| Crystal | Space group | Case | Method | Remark | Result |
|---|---|---|---|---|---|
| beta-Si3N4 | - | tin at the silicon position (Sn_Si), most stable geometry for each charge state | DFT (r2SCAN) | not checked against measurements | defect relaxation volume for q = 0 11.7 Å³; formation energy sensitivity to equibiaxial tensile strain in the (001) plane for the defect with charge 0, ∂E_form/∂ε -275 meV/%; strain derivative of the defect formation energy for uniaxial stress along [100] (tensile strain positive), charge state 0, minimum over defect orientations -102 meV/%; dE_f/dε for uniaxial stress ∥ [100] (ε > 0 in tension, q = 0, max. over orientations) -60 meV/% |
| diamond (C) | - | zinc at a substitutional site (Zn_C), most stable geometry for each charge state | DD-r2SCAN | the spin is unsure | defect relaxation volume for q = 0 10.0 Å³; lowest (most negative or least positive) strain derivative of the formation energy among defect orientations, (001) biaxial tension, q = 0 -575 meV/%; max. slope of formation energy vs. (001) biaxial tensile strain across orientational variants of the defect, charge 0 -495 meV/%; strain derivative of the defect formation energy for uniaxial stress along [110] (tensile strain positive), charge state 0, minimum over defect orientations -347 meV/%; dE_f/dε for uniaxial stress ∥ [110] (ε > 0 in tension, q = 0, max. over orientations) -222 meV/% |
| Al8Mo3 | C2/m | Cl on Al's site, the 4i Al site whose nearest neighbor is Al at 2.68 Å, cell with β = 101° | DFT (r2SCAN) | - | Ω_rel (supercell size: 220 sites) 3.7 Å³; shortest defect–Mo distance 2.49 Å; off-centre displacement of the Cl defect atom from its site 0.29 Å; shortest defect–Al distance 2.40 Å |
| m-HfO2 | - | vacancy-vacancy pair (V_O–V_O), most stable geometry for each charge state | DD-r2SCAN | the pair may not be bound; not checked against measurements | ΔV_rel (q = +3, E_F = E_V) -1.6 Å³; charge-state +3 relaxation volume, Fermi level pinned to the conduction band edge 2.2 Å³ |
| hcp Co | P63/mmc | interstitial He, in the lowest form on its migration path | RPBE | a rival form or path lies close; this method missed its lab check | V_rel 8.1 Å³ |
| Ti2N | No. 136 | fluorine trapped by the titanium vacancy, F coordination: 5 Ti + 2 N | DFT (r2SCAN) | rough, from a coarse k-mesh | V_rel -1.3 Å³ |
| wurtzite GaN | - | nitrogen-on-gallium antisite defect (N_Ga), most stable geometry for each charge state | hybrid DFT (HSE06) | not checked against measurements | ΔV_rel (q = +1, E_F = E_V) -7.2 Å³; charge-state +1 relaxation volume, Fermi level pinned to the conduction band edge -1.1 Å³; change in formation energy per unit tensile biaxial strain in the (001) plane for charge state +1 with the Fermi level at the valence band maximum 301 meV/%; linear coefficient of E_f(ε) for uniaxial stress in the [100] direction, ε > 0 in tension, charge state +1, ε_F at the VBM 102 meV/% |
| CuAl | C2/m | Cu vacancy, the 4i Cu site whose nearest neighbor is Al at 2.38 Å, cell with β = 125° | DFT (r2SCAN) | - | Ω_rel (supercell size: 240 sites) -5.5 Å³; minimum distance between the vacant lattice site and Al 2.16 Å |
| fcc Al | - | vacancy-tantalum pair (V_Al–Ta_Al), at the global minimum of its migration energy profile | RPBE | the same calculation in PBEsol missed its lab check | V_rel -6.0 Å³ |
| Al3Hf | No. 139 | aluminum-on-hafnium antisite defect (Al_Hf), TiAl3 prototype, Pearson symbol tI8 | DFT (r2SCAN) | - | Ω_rel (supercell size: 108 sites) -2.4 Å³; Bader charge on the Al antisite 0.13 e |
| fcc Cu | - | lithium at a substitutional site (Li_Cu) | RPBE | the same calculation in PBEsol missed its lab check | V_rel 0.6 Å³; dE_f/dε for biaxial strain in the (111) plane, tension positive -7 meV/%; strain coefficient of the formation energy for uniaxial stress along [100], tension positive -1 meV/% |
| rock-salt TiN | No. 225 | molybdenum at the titanium position (Mo_Ti) | DFT (r2SCAN) | not checked against measurements | V_rel 1.1 Å³; dE_f/dε for biaxial strain in the (001) plane, tension positive -31 meV/%; strain coefficient of the formation energy for uniaxial stress along [100], tension positive -13 meV/% |
| c-Si | - | fluorine-boron pair (F_i–B_Si), most stable geometry for each charge state | DD-r2SCAN | - | defect relaxation volume for q = 0 -5.0 Å³; lowest (most negative or least positive) strain derivative of the formation energy among defect orientations, (001) biaxial tension, q = 0 29 meV/%; max. slope of formation energy vs. (001) biaxial tensile strain across orientational variants of the defect, charge 0 45 meV/%; strain derivative of the defect formation energy for uniaxial stress along [110] (tensile strain positive), charge state 0, minimum over defect orientations -33 meV/%; dE_f/dε for uniaxial stress ∥ [110] (ε > 0 in tension, q = 0, max. over orientations) 68 meV/% |
| HfZrO4 | Pc | W on Hf's site next to interstitial H, an ordered alloy, in its lowest form at each charge | DFT (r2SCAN) | not checked against measurements | ΔV_rel (q = +1, E_F = E_V) -0.6 Å³; charge-state +1 relaxation volume, Fermi level pinned to the conduction band edge 1.5 Å³ |
| rock-salt TiC | Fm-3m | Cr on Ti's site | DFT (r2SCAN) | not checked against measurements | V_rel -2.8 Å³; local moment of the impurity atom 1.8 μB; difference in total spin moment between the defective and perfect supercells, M(defect) − M(perfect) 1.9 μB; dE_f/dε for biaxial strain in the (001) plane, tension positive 69 meV/%; strain coefficient of the formation energy for uniaxial stress along [100], tension positive 28 meV/% |
| monoclinic ZrO2 | - | tellurium at the oxygen position (Te_O), most stable geometry for each charge state | hybrid DFT (HSE06) | not checked against measurements | defect relaxation volume for q = 0 12.9 Å³; formation energy sensitivity to equibiaxial tensile strain in the (001) plane for the defect with charge 0, ∂E_form/∂ε -472 meV/%; strain coefficient of the formation energy for uniaxial stress along [100], tension positive, charge state q = 0 -69 meV/% |
| fcc Ni | - | gold at a substitutional site (Au_Ni) | DFT-PBEsol | the same calculation in RPBE missed its lab check | V_rel 7.2 Å³; dE_f/dε for biaxial strain in the (111) plane, tension positive -145 meV/%; strain coefficient of the formation energy for uniaxial stress along [100], tension positive -28 meV/% |
| CaF2-type NiSi2 | - | lithium at the nickel position (Li_Ni) | RPBE | not checked against measurements | V_rel 4.8 Å³; dE_f/dε for biaxial strain in the (001) plane, tension positive -24 meV/%; strain coefficient of the formation energy for uniaxial stress along [100], tension positive -7 meV/% |
| InGaZnO4 | P2/m | Al on Ga's site next to interstitial F, with its cations ordered, in its lowest form at each charge | DFT (r2SCAN) | not checked against measurements | ΔV_rel (q = -1, E_F = E_V) 3.0 Å³; charge-state -1 relaxation volume, Fermi level pinned to the conduction band edge -0.1 Å³; change in formation energy per unit tensile biaxial strain in the (001) plane for charge state -1 with the Fermi level at the valence band maximum -201 meV/%; linear coefficient of E_f(ε) for uniaxial stress in the [100] direction, ε > 0 in tension, charge state -1, ε_F at the VBM -32 meV/% |
| MgO | No. 225 | osmium at the magnesium position (Os_Mg), most stable geometry for each charge state | DFT (r2SCAN) | not checked against measurements | defect relaxation volume for q = 0 2.2 Å³; formation energy sensitivity to equibiaxial tensile strain in the (001) plane for the defect with charge 0, ∂E_form/∂ε -32 meV/%; strain coefficient of the formation energy for uniaxial stress along [110], tension positive, charge state q = 0 -15 meV/% |
| CoSi2 | Fm-3m | interstitial Ag | DFT (r2SCAN) | - | Ω_rel (supercell size: 192 sites) 14.6 Å³; shortest defect–Si distance 2.53 Å; Bader charge on the Ag point-defect atom -0.21 e |
| sinoite (Si2N2O) | - | vacancy-oxygen pair (V_N–O_N), most stable geometry for each charge state | hybrid DFT (HSE06) | not checked against measurements | ΔV_rel (q = -1, E_F = E_V) 4.1 Å³; charge-state -1 relaxation volume, Fermi level pinned to the conduction band edge -5.2 Å³ |
| wurtzite AlN | No. 186 | silicon at the nitrogen position (Si_N), most stable geometry for each charge state | hybrid DFT (HSE06) | not checked against measurements | ΔV_rel (q = +1, E_F = E_V) 16.4 Å³; charge-state +1 relaxation volume, Fermi level pinned to the conduction band edge 23.4 Å³; change in formation energy per unit tensile biaxial strain in the (001) plane for charge state +1 with the Fermi level at the valence band maximum -277 meV/%; strain derivative of the defect formation energy for uniaxial stress along [100] (tensile strain positive), charge state +1, E_F at the VBM, minimum over defect orientations -123 meV/%; formation energy change per unit tensile strain under [100] uniaxial stress, highest value over orientations, q = +1, E_F at the valence band maximum -50 meV/% |
| B2 NiAl | No. 221 | scandium at the aluminum position (Sc_Al) | DFT (r2SCAN) | not checked against measurements | V_rel 7.4 Å³; dE_f/dε for biaxial strain in the (001) plane, tension positive -59 meV/%; strain coefficient of the formation energy for uniaxial stress along [100], tension positive -18 meV/% |